DFT results

* Y-Pt-Ga compound YPtGa3 in I-4m2, neutral antisite yttrium on the platinum sublattice (YPt), 25-atom supercell, elemental reference states: DFT-PBEsol E_f 2.44 eV
* ordered Ta0.5Nb0.5N in Amm2, neutral antisite niobium on the tantalum sublattice (NbTa), 32-atom supercell at +3% equibiaxial strain parallel to (11-20), pure elements as reservoirs: DFT-PBE E_f -0.15 eV
* InGa3Se2S2 in P3m1, neutral selenium vacancy defect (VSe) (site 2 of 2), 32-atom supercell, elemental reference states: DFT-PBE (remark: doubtful: it includes the strain energy of another functional's geometry) E_f 2.54 eV
* Cd2Zn2S3Se in P3m1, neutral selenium vacancy defect (VSe) (next to 4 Cd), 48-atom supercell, elemental reference states: DFT-PBEsol E_f 1.81 eV
* 3C-carborundum in F-43m, neutral antisite carbon on the silicon sublattice (CSi), 54-atom simulation cell, Si-rich chemical potentials: DFT (LDA) (remark: doubtful: it includes the strain energy of another functional's geometry) E_f 4.40 eV
* CdZnS2 in P3m1, neutral Cd vacancy (site 4 of 4), 48-atom cell, from the pure elements: DFT (LDA) (remark: doubtful: it includes the strain energy of another functional's geometry) E_f 4.23 eV
* beta-anhydrous magnesium chloride, neutral lithium interstitial defect (Li_i), +1% biaxial (0001) strain, 27-atom supercell, Mg-rich conditions: DFT-PBEsol (remark: doubtful: it includes the strain energy of another functional's geometry) E_f 1.05 eV
* hcp Y in P63/mmc, neutral C interstitial, 36-atom cell, from the pure elements: DFT-PBEsol E_f -0.53 eV
* ordered Hf0.4Zr0.6N in C2/m, neutral zirconium vacancy defect (VZr) (site 1 of 2), 30-atom supercell, elemental reference states: DFT-PBE (remark: doubtful: it includes the strain energy of another functional's geometry) E_f 2.11 eV
* GaSiGe2 in P1, neutral germanium interstitial (Ge_i), 32-atom supercell, elemental reference states: PET-OMat-S (machine-learned potential) (remark: doubtful: it relaxed to a cell whose proportions differ from the given one's by over 8%) E_f 0.52 eV
* CdHgZnSe3 in Imm2, neutral Cd vacancy, 30-atom cell, from the pure elements: DFT-PBE (remark: doubtful: it includes the strain energy of another functional's geometry) E_f 2.39 eV
* niobium titanium silicide (NbTi3Si4) in Pmmm, neutral antisite titanium on the silicon sublattice (TiSi) (site 1 of 2), 32-atom supercell, elemental reference states: PET-OMAD-S (machine-learned potential) E_f 0.25 eV
* barium hafnium oxide (Ba2HfO4) in I4/mmm, neutral copper interstitial defect (Cu_i), 35-atom supercell, elemental reference states: DFT-PBEsol E_f 4.57 eV
* C15 Laves phase BaPd2 in Fd-3m, neutral N interstitial, 24-atom cell, Pd-rich: DFT-PBEsol E_f 1.12 eV
* corundum-type gallium sesquioxide, neutral lithium interstitial defect (Li_i), 40-atom simulation cell, O-rich chemical potentials: MACE-MPA-0 (machine-learned potential) E_f -0.89 eV
* half-Heusler lanthanum platinum bismuthide, neutral antisite platinum on the bismuth sublattice (PtBi), 24-atom supercell, elemental reference states: DFT-PBE (remark: doubtful) E_f 1.49 eV
* In3Ga3PAs5 in Pmm2, neutral arsenic vacancy defect (VAs) (site 1 of 3), 24-atom supercell, elemental reference states: rSCAN (remark: doubtful: it includes the strain energy of another functional's geometry) E_f 2.77 eV
* ordered GaSb0.5As0.5 in P-4m2, neutral antimony vacancy defect (VSb), 32-atom supercell, elemental reference states: SevenNet-0 (machine-learned potential) E_f 1.80 eV
* fluorite-type Al2Cu, neutral copper vacancy defect (VCu), 24-atom simulation cell, Al-rich chemical potentials: vdW-DF-C09 (remark: doubtful: it includes the strain energy of another functional's geometry) E_f 1.11 eV
* indium gallium aluminum antimonide (InGaAlSb3) in P3m1, neutral antimony vacancy defect (VSb) (next to 1 Al and 3 In), 24-atom supercell, elemental reference states: DFT-PBEsol E_f 2.09 eV
* Ti2HfCN2 in Imm2, neutral Ti-on-Hf antisite, 30-atom cell, from the pure elements: MACE-MPA-0 (machine-learned potential) E_f 0.19 eV
* BST 50/50 in R3m, neutral titanium vacancy defect (VTi) (site 1 of 2), 30-atom supercell, elemental reference states: PET-OMat-S (machine-learned potential) E_f 13.84 eV
* Li16Nb2N8O in R-3, neutral nitrogen interstitial (N_i), 27-atom supercell, elemental reference states: SevenNet-0 (machine-learned potential) E_f 1.37 eV
* hafnium tin oxide (HfSn3O8) in Pmmm, neutral tin vacancy defect (VSn) (site 3 of 3), 24-atom supercell, elemental reference states: DFT (LDA) (remark: doubtful: it includes the strain energy of another functional's geometry) E_f 12.93 eV
* InGa2As3 in Cm, neutral In vacancy, under +0.8% of biaxial strain in the (10-10) plane ({211} on the underlying cubic axes), 24-atom cell, from the pure elements: DFT (r2SCAN) (remark: doubtful: it includes the strain energy of another functional's geometry) E_f 3.23 eV
* ordered W0.5Mo0.5Se2 in P-6m2, neutral selenium vacancy defect (VSe) (next to 3 Mo), 24-atom supercell at -1.2% equibiaxial strain parallel to (0001), pure elements as reservoirs: r2SCAN+rVV10 (remark: doubtful: it includes the strain energy of another functional's geometry) E_f 2.86 eV
* zinc-blende cadmium(II) telluride in F-43m, neutral antisite cadmium on the tellurium sublattice (CdTe), 32-atom simulation cell, Te-rich chemical potentials: PBE+D4 (remark: doubtful: it includes the strain energy of another functional's geometry) E_f 3.91 eV
* gallium monophosphide in R-3m, neutral hydrogen interstitial defect (H_i), 28-atom simulation cell, Ga-rich chemical potentials: RPBE (remark: doubtful: it includes the strain energy of another functional's geometry) E_f 1.98 eV
* elemental tantalum in Im-3m, neutral hydrogen interstitial defect (H_i), 32-atom supercell, elemental reference states: SevenNet-0 (machine-learned potential) E_f -0.43 eV
* InGaPAs in P3m1, neutral arsenic vacancy defect (VAs) (site 3 of 3), 36-atom supercell, elemental reference states: DFT-PBE E_f 1.76 eV
* ordered Na0.5Li0.5Ga4 in C2/m, neutral lithium interstitial (Li_i), 30-atom supercell, elemental reference states: r2SCAN+D4 E_f -0.14 eV
* ordered Si0.75Ge0.25O2 in C2, neutral lithium interstitial defect (Li_i), 24-atom supercell, elemental reference states: DFT-PBE E_f -0.18 eV